Crystal; Case; Method; Remark; Result
α-cristobalite SiO2(101) with 4.9 single silanols per nm²; "band of the C-C stretch of CH3 bonded to C (mixed with the C-C stretch of CH2 bonded to C and Si; one mode per cell) at the reacting site after the step O-H* + Si(nPr)Cl3 → O-Si(nPr)Cl2* + HCl, 1.6 nm² cell"; r²SCAN+rVV10; the product may have lower forms; "mean bond distance of the stretching bonds 1.523 Å; Cartesian interatomic force constant along the bond 18.4 eV/Å²; weight of the assigned motion in the band 68 %"
a-InGaZnO4 surface at a coverage of 6.9 OH/nm²; band of the O-H stretch of OH bonded to Ga and Si (one mode per cell) at the reacting site after the step O-SiH2(NHtBu)* + H2O → O-SiH2(OH)* + tBuNH2 (earlier: SiH2(NHtBu)2 binds at O-H and loses NHtBu as tBuNH2), A_cell = 1.2 nm²; GGA-PBEsol; "one small patch, and a learned potential made the glass; the product may have lower forms"; mean bond distance of the stretching bonds 0.980 Å